Computed values

## WSSe, freestanding sheet, +3% uniaxial strain in its plane, at right angles to a shortest lattice vector
DFT (PBEsol) results
conduction band minimum below the vacuum level: 3.86 eV

## ScSbSeTe2, freestanding sheet, +2.4% biaxial strain in its plane
DFT (PBEsol) results
remark: doubtful
conduction band minimum below the vacuum level: 5.16 eV

## Tl4O3, freestanding sheet, -1% biaxial strain in its plane
vdW-DF-cx results
conduction band minimum below the vacuum level: 3.40 eV

## BiInSTe2, sheet
DFT (PBE) results
remark: doubtful
conduction band minimum below the vacuum level: 4.45 eV

## GeSb2Te4, freestanding sheet
DFT-LDA results
conduction band minimum below the vacuum level: 4.34 eV

## Sb2Te3, sheet, +3% biaxial strain in its plane
PBEsol+D3(BJ) results
conduction band minimum below the vacuum level: 4.79 eV

## ordered InTa0.5Nb0.5P2I2, freestanding sheet, on the lattice of In2TaNbP4Br4
DFT-LDA results
remark: doubtful
conduction band minimum below the vacuum level: 5.29 eV

## ordered In0.75Ga0.25Se0.75S0.25, freestanding sheet
DFT (PBE) results
conduction band minimum below the vacuum level: 4.29 eV

## ordered W0.75Mo0.25S1.75Te0.25, freestanding sheet, +2.4% biaxial strain in its plane
r2SCAN meta-GGA results
remark: doubtful
conduction band minimum below the vacuum level: 4.13 eV

## MoSe2, freestanding sheet, -1.5% biaxial strain in its plane
DFT (PBE) results
conduction band minimum below the vacuum level: 3.72 eV

## ordered Sn0.5Ge0.5Se0.5Te0.5, freestanding sheet, +1.6% uniaxial strain in its plane, at right angles to a shortest lattice vector, other dimensions held
HSE06@PBE results
remark: doubtful
conduction band minimum below the vacuum level: 3.10 eV

## GaSe, freestanding sheet, +0.8% uniaxial strain along a shortest lattice vector
DFT (PBEsol) results
conduction band minimum below the vacuum level: 3.84 eV